{"formula": "Sr2Tl2Se5", "sg": "Ima2", "xc": "r2SCAN", "cell volume per atom [Å³ per atom]": 31.3}
{"formula": "PdHgF6", "sg": "R-3", "xc": "WC", "cell volume per atom [Å³ per atom]": 13.0}
{"formula": "Pd3PtCu4", "sg": "P4/mmm", "case": "P4/mmm order with 33% unlike pairs", "xc": "MACE-MPA-0 (machine-learned potential)", "cell volume per atom [Å³ per atom]": 13.8}
{"formula": "ordered Hf0.5Ti0.5As0.5Sb0.5", "sg": "P3m1", "case": "P3m1 order with 25% unlike pairs", "xc": "PBEsol", "cell volume per atom [Å³ per atom]": 20.1}
{"formula": "InAl3BP5", "sg": "R3m", "xc": "r2SCAN", "cell volume per atom [Å³ per atom]": 19.8}
{"formula": "ordered PtS1.5Te0.5", "sg": "P-1", "case": "at 2 GPa", "xc": "PBEsol", "cell volume per atom [Å³ per atom]": 18.8}
{"formula": "γ′-Ni3Al", "sg": "Pm-3m", "case": "+1% biaxial strain in the (001) plane", "xc": "r2SCAN", "cell volume per atom [Å³ per atom]": 11.0}
{"formula": "Zr6AuBi2", "sg": "P-62m", "xc": "PBEsol", "cell volume per atom [Å³ per atom]": 22.4}
{"formula": "MgNi2O3", "sg": "C2/c", "xc": "MACE-MPA-0 (machine-learned potential)", "remark": "not the ground state", "cell volume per atom [Å³ per atom]": 9.6}
{"formula": "Ca2Sc3O6", "sg": "C2/m", "xc": "PBEsol", "cell volume per atom [Å³ per atom]": 12.6}
{"formula": "C4H12Ge", "sg": "Pnma", "xc": "r2SCAN+D3(BJ)", "cell volume per atom [Å³ per atom]": 9.4}
{"formula": "Sc4PSeS2", "sg": "Cmmm", "xc": "PET-OMat-S (machine-learned potential)", "cell volume per atom [Å³ per atom]": 18.8}
{"formula": "Mg4Zn3O7", "sg": "R3m", "case": "-3% biaxial strain in the (11-20) plane", "xc": "CHGNet 0.3.0 (machine-learned potential)", "cell volume per atom [Å³ per atom]": 9.5}
{"formula": "MnPtCo3Ni3", "sg": "Amm2", "case": "+0.5% biaxial strain in the (010) plane", "xc": "PBEsol", "cell volume per atom [Å³ per atom]": 11.4}
{"formula": "ordered TiW0.5Mo0.5Co4", "sg": "P3m1", "case": "at 3 GPa", "xc": "PBEsol", "cell volume per atom [Å³ per atom]": 11.6}
{"formula": "La2RhNiB2N2", "sg": "P-4m2", "xc": "SCAN", "cell volume per atom [Å³ per atom]": 13.3}